Calculated properties

Compound  Space group  Theory  Result
SnCrK₂Br₆  P2₁/c  r²SCAN+U+rVV10  ΔE_hull 29 meV atom⁻¹; crystallographic density D_x 3.92 g/cm3; heat of formation with spin-orbit effects included -1.311 eV atom⁻¹
Nb₃HfB₄  Pmm2  r2SCAN  minimum B–B interatomic distance 1.87 Å; NN Nb–B separation 2.41 Å; NN Hf–B separation 2.46 Å